Simulation summary

1. W(110) (clean surface), reaction HfCp2Cl2 → Hf(C5H5)2Cl* + Cl* (HfCp2Cl2 = dichlorobis(cyclopentadienyl)hafnium), 1.13 nm² supercell: rev-vdW-DF2//r²SCAN+rVV10 (remark: not checked against measurements) annealed-surface reaction energy, separated reactants to adsorbed products -2.36 eV
2. monoclinic (P21/c) ZrO2 with Ce on 6.25% of the cation sites, clamped to the polar phase's (001) plane at -2% biaxial strain, in its own lowest orientation, one quasi-random Zr30Ce2O64 cell: r²SCAN+rVV10 (remark: not checked against measurements) shortest edge length of the pseudo-cubic unit cell 4.986 Å, intermediate edge length of the pseudocubic cell 5.183 Å, longest pseudocubic axis 5.385 Å
3. ZrO2 with the monoclinic P21/c structure, Sr acceptors on 6.25% of the cation sublattice, O-site vacancies (3.12%) providing charge compensation, epitaxially strained to the (001) plane of the polar phase at -2% biaxial strain, in its own lowest-energy orientation, single Zr30Sr2O62 SQS: r²SCAN+rVV10 crystal volume per cation-sublattice site 34.60 Å³, (σxx + σyy)/2 with z along the plane normal, tensile positive -8.2 GPa
4. Mo (space group Im-3m), under [111] uniaxial tensile stress: r²SCAN strain energy at 15% tensile strain 203.2 meV per atom, strain energy at 17.5% tensile strain 261.7 meV per atom, strain energy at 20% tensile strain 325.3 meV per atom
5. CoSi2 (space group Fm-3m), Cr dopant on a Si site: LAK + defect scattering theory (remark: not checked against measurements) dilute-limit defect resistivity per at.% 13.8 μΩ cm per at.%
6. bare Ru(0001), HfI4 adsorbed on a full inhibitor layer of acetylacetone (enol) (bound by Hacac → C5H7O2* + ½ H2; 2.5 per nm²), less one molecule per cell,, 1.57 nm² cell: transition-state theory on rev-vdW-DF2//r²SCAN+rVV10 (remark: not checked against measurements; with estimated vibrations) Arrhenius activation energy Ea,des for desorption of the intact molecule, T = 250 °C 1.65 eV, 150 °C rate constant for desorption as the intact molecule, as log10(k/s⁻¹) -1.1, 250 °C rate constant for desorption as the intact molecule, as log10(k/s⁻¹) 2.7, 350 °C rate constant for desorption as the intact molecule, as log10(k/s⁻¹) 5.2
7. O-vacancy defect in amorphous Ga2O3, sample #6, 180 atoms: HISS (remark: a learned potential made the glass; not checked against measurements; corrected for the glass's own relaxation) trap depth below EC of the (+2/0) level, with the energetically preferred site taken for each charge 0.33 eV
8. [Mn(C2H7NO)(H2O)4]²⁺(aq), octahedral, sextet, ligand bound by 1 alcohol OH and 1 amine N, protonated at coordinated alcohol O; ligand, in any protonation state: ethanolamine: B3LYP-D4/C-PCM with no outer waters Mn–N(amine) bond length 2.236 Å, bond length from Mn to the ligand's alcohol OH 2.249 Å, shortest Mn–OH2 bond length 2.210 Å, d_max(Mn–OH2) 2.232 Å
9. amorphous In-Ga-O with In:Ga = 1:1, In atom (bonded to 5 O; to 6 O without the defect; 2.44 Å from the defect) at an O vacancy (charge +2; the missing O was bonded to 3 In; nearest metals In at 1.9 Å, In at 2.3 Å, In at 2.4 Å, In at 3.1 Å and Ga at 3.2 Å): r²SCAN (remark: not checked against measurements; a learned potential made the glass; without the cell's charged background, about 0.2 eV higher per unit of positive charge; with the core hole its sign may differ) initial-state contribution to the In 1s binding energy shift from the average over In atoms in the defect-free film 0.05 eV, ΔEB(In 1s, initial state) with respect to the same site in the defect-free cell 0.41 eV
10. Al2Ti (space group Cmmm), interstitial Ti, with the a axis shorter than b: PBEsol + transition-state theory with r²SCAN vibrations (remark: the same calculation in r2SCAN missed its lab check on diffusion in compounds; a lower path may exist) log10(D_defect,a / cm² s⁻¹) at 300 °C -11.9
11. Si (space group Fd-3m), under [100] uniaxial tensile stress: r²SCAN (remark: not checked against measurements) engineering tensile strain at peak stress 27.5 %
12. N dangling bond (backed by three Ga) near the interface of SiO2 on the polar faces of Al0.25Ga0.75N, 0.9 Å into the Al0.25Ga0.75N from interface 2, the N face, (000-1), of Al0.25Ga0.75N against SiO2, total charge +1, reaction: N-H + H on an anion → bare N + H2: HISS (remark: one path at one site in one model; a lower spin state wasn't relaxed; not checked against measurements) ΔE of the transition state vs. lone neutral DB, free H2 and one hole at E_VBM(Al0.25Ga0.75N) 0.17 eV
13. amorphous Si3N4 slab bearing 4.3 NH2 and 4.3 NH per square nanometer of surface, etch step (*N)3Si(NH2) + HF(g) + H2O(g) → (*N)2SiF(NH2) + *NH + H2O(g) (HF breaking the Si-N back bond, with H2O as the proton's relay), reaction site: Si, initial bonds to N: 1.72, 1.75, 1.77 and 1.77 Å, bond broken: 1.77 Å, cell area: 1.16 nm²: HSE06-D3(BJ)//r²SCAN+rVV10 (remark: its edge-sharing tetrahedra may be unusually reactive; one patch of a glass that a learned potential made; one site of one small amorphous model; the surface is metastable, as it has a lower form) calculated HOMO–LUMO gap of the thin slab after the step (including surface states, any gaseous product removed) 4.51 eV, highest occupied energy level of the slab relative to vacuum after the reaction step and removal of any gaseous product -5.32 eV, lowest unoccupied orbital energy ε_LUMO of the slab relative to E_vac (post-step, any volatile product removed) -0.81 eV
14. the gas-phase reaction BCl2(O2CH) → BHCl2 + CO2: ωB97M-V//PBE0-D3(BJ) (remark: not checked against measurements) heat of reaction at 298 K (ΔH, negative if exothermic) 64.1 kJ mol⁻¹, reaction free energy at 298 K and 1 bar 25 kJ mol⁻¹, reaction free energy at 500 K and 1 bar -3 kJ mol⁻¹, reaction free energy at 700 K and 1 bar -30 kJ mol⁻¹
15. perovskite-type SrTiO3/BaTiO3 superlattice with (110) interfaces, alternating 1 and 1 cation planes, zero stress: HSE06 on r²SCAN+rVV10 geometries (remark: not checked against measurements) E_form from 0.5 perovskite-type SrTiO3 and 0.5 perovskite-type BaTiO3 31.4 meV per formula unit
16. alpha-Al2O3 (space group R-3c), Ir dopant on an Al site, total magnetic moment 1 μB for q = -1 and 2 μB for q = -2: DD-r²SCAN (remark: one charge is never the lowest (negative U); the spin is unsure; such values missed their lab check) photoluminescence linewidth at 0 K for recombination of a valence-band hole with the defect in charge state -2 0.69 eV
17. K–Ca pair (neutral atoms, isolated), lowest state found, E(AB) − E(A) − E(B): scalar-relativistic ωB97M-V (remark: not checked against measurements) interaction energy ΔE_int at 1.1 Å 69.07 eV, interaction energy ΔE_int at 1.2 Å 49.31 eV, interaction energy ΔE_int at 1.3 Å 35.73 eV, interaction energy ΔE_int at 1.4 Å 26.12 eV, interaction energy ΔE_int at 1.5 Å 19.20 eV, interaction energy ΔE_int at 1.6 Å 14.24 eV
18. gas-phase reaction As(NHtBu)3 → As(NHtBu)2 + NHtBu: CCSD(T)//PBE0-D3(BJ) (remark: not checked against measurements) ΔH_diss(298 K) of the bond 273.7 kJ mol⁻¹
19. the reaction CH3NH* → CH2NH* + H* on Al/Sc-terminated Al3Sc(111): harmonic transition-state theory on rev-vdW-DF2 (remark: this method missed its lab check on barriers) 200 °C forward rate constant, log10(k/s⁻¹) 4.5, 300 °C forward rate constant, log10(k/s⁻¹) 5.9, 400 °C forward rate constant, log10(k/s⁻¹) 6.9, lg(k_rev/s⁻¹) at 300 °C, site-normalised, unit coverages 4.2
20. amorphous silicon oxycarbide with 9% C and no H (modelled as Si42C10O64), one HF molecule, at one cell's bottleneck, in a ring of 10 Si, 1 C and 9 O atoms, centred 2.41 Å from the nearest atom of the undisturbed glass, closest contact H to O 1.63 Å, at the transition state: r²SCAN+rVV10 (remark: the glass is a bond-switching model; for the intact gas, which may also react with the glass; one of the path's saddles is unconfirmed, so the barrier may be too low) highest harmonic eigenfrequency of the guest with the glass immobilised 3570 cm^-1, guest harm. vib. freq. (2nd highest, glass fixed) 660 cm^-1, ω_harm of the guest (3rd highest mode, fixed host) 640 cm^-1, 4th highest harmonic frequency of the guest (host atoms fixed) 280 cm^-1, 5th highest harmonic frequency of the guest (host atoms fixed) 170 cm^-1
21. the gas-phase ion-pair formation e⁻ + CCl2Br2 → CCl2Br⁺ + Br⁻ + e⁻: PBE0-D3(BJ)//ωB97X-D3(BJ) (remark: not checked against measurements) thermochemical threshold Eth(0 K) 6.86 eV
22. gaseous WEtF5, name: ethylpentafluorotungsten: ωB97M-V without VV10//ωB97X-D3(BJ) (remark: not checked against measurements) electronic contribution to the mean static polarizability 10.9 Å³
23. CH2CHCH* → CH2CCH* + H* on Al/Rh-terminated RhAl(110): r²SCAN+rVV10//rev-vdW-DF2 (remark: the same calculation in rev-vdW-DF2 missed its lab check) reaction barrier measured from the adsorbed reactant 0.85 eV
24. amorphous In-Zn-O with In:Zn = 1:5, Zn atom (neighbours O at 1.99, 2.00 and 2.04 Å; H at 1.66 Å; nearest metal Zn at 2.97 Å; 1.66 Å from the defect) at interstitial H (charge -1; as H on metal; nearest metals Zn at 1.7 Å, Zn at 1.7 Å, In at 2.7 Å, In at 3.0 Å and Zn at 3.0 Å): LAK on r²SCAN geometries (remark: such values missed their lab check; a learned potential made the glass; usually not the lowest form at this charge) QCC C_Q for Zn-67 -18.5 MHz, quadrupolar asymmetry parameter ηQ 0.49
25. abstraction reaction Ti(CH3)Cl3 + H → Ti(CH3)Cl2 + HCl in the gas phase: r²SCAN-D4//ωB97X-D3(BJ) (remark: the same calculation in ωB97M-V missed its lab check on activation energies; the saddle lies below the separated products; a far lower saddle may exist) activation enthalpy ΔH‡ at 298 K for the doublet pathway from isolated reactants -8.8 kJ mol⁻¹
26. reaction C2F5COF(g) → CF2CFO(g) + CF3(g), parent molecule: pentafluoropropionyl fluoride: B2GP-PLYP-D3(BJ)//ωB97X-D3(BJ) (remark: not checked against measurements) dissociation energy at 0 K 3.51 eV
27. CuAu-type In0.5Ga0.5As, Zn dopant on a Ga site, In and Ga in alternate (001) planes (the real alloy is mostly random), charge -1, atom: In with 4 As at 2.60 to 2.64 Å, 4.1 Å from the defect: r²SCAN ΔSCF (remark: such values missed their lab check, which had only other elements; one k-point can split like atoms by about 0.3 eV) In 3d core-level binding energy shift from the defect-free crystal -0.25 eV, initial-state contribution to the In 3d core-level shift relative to the perfect crystal -0.25 eV, final-state relaxation contribution to the In 3d BE shift from the perfect-lattice value 0.00 eV
28. otherwise H-covered Si(001)-2×1, reaction BCl3(g) → BCl2* + Cl* (dissociative adsorption) at neighbouring atoms of two dimers in one row (bare Ge and bare Ge), 2.36 nm² cell: r²SCAN+rVV10 (remark: not checked against measurements) energy of the product relative to the separated reactants -1.82 eV
29. the reaction SiN(CH3)2* → N(CH3)2* + Si* on Si-terminated tetragonal WSi2(112): rev-vdW-DF2 (remark: this method missed its lab check; no saddle, as the path falls straight to the products; the top lies below the separated reactants or products) E_max(proposed path) − E(adsorbed reactant) -0.08 eV
30. surface decomposition of HCHO* to CH2* + O* on the Si termination of tetragonal-phase MoSi2(112): harmonic transition-state theory on optB88-vdW//rev-vdW-DF2 (remark: the same calculation in rev-vdW-DF2 missed its lab check on barriers; the surface itself rearranges) 200 °C forward rate constant, log10(k/s⁻¹) 5.0, 300 °C forward rate constant, log10(k/s⁻¹) 6.4, 400 °C forward rate constant, log10(k/s⁻¹) 7.5, lg(k_rev/s⁻¹) at 300 °C, site-normalised, unit coverages -1.5, log10 of the probability of reaction per surface impingement from the gas at 300 °C 0.0
31. amorphous Si2N2O with 1.7 NH2, 3.4 OH and 3.4 NH per nm², etch step (*NH)(*O)SiF2 + H2O(g) → (*O)SiF2(OH) + *NH2 (H2O breaking the Si-N back bond; once the site has reacted with 1 HF), at the Si that starts bonded to F at 1.58, F at 1.60, O at 1.62 and N at 1.68 Å, whose 1.68 Å bond breaks, 1.18 nm² cell: r²SCAN+rVV10 (remark: one patch of a glass that a learned potential made; one site of one small amorphous model; the surface is metastable, as it has a lower form) energy of the highest occupied state of the initial slab, referenced to vacuum -5.50 eV, slab LUMO energy vs. vacuum before the reaction step -1.10 eV
32. O3 adsorbed on hydroxylated bixbyite In2O3(111), with 3.4 bridging OH per nm², coverage 0.56 per nm², intact: HSE06-D3//r²SCAN+rVV10 (remark: not checked against measurements) binding energy to the surface (negative if bound) -0.33 eV